Task: estimate the ωB97X-D3(BJ) result for the metathesis reaction Ta(CH3O)2(CH3)3 + Al(CH3)3 → Ta(CH3O)(CH3)4 + Al(CH3O)(CH3)2 in the gas phase.
Answer: Ta-C distance (new bond in the first product) 2.17 Å, Ta-C Mayer bond order (new bond in the first product) 1.06, Hirshfeld charge on the Ta in the first product 0.74 e, Al-O distance (new bond in the second product) 1.70 Å, Al-O Mayer bond order (new bond in the second product) 1.14 and Hirshfeld charge on the Al in the second product 0.62 e

Task: estimate the ωB97X-D3(BJ) result for gaseous Ta(CH2SiMe3)Cl4⁺ (doublet, cation of: tetrachloro(trimethylsilylmethyl)tantalum) (remark: the ion is at best metastable).
Answer: Ta-C distance (center to ligand) 2.484 Å, Ta-Cl distance (center to ligand) 2.236 Å, smallest C-Ta-Cl angle 79 degrees, largest C-Ta-Cl angle 174 degrees, smallest Cl-Ta-Cl angle 96 degrees and largest Cl-Ta-Cl angle 121 degrees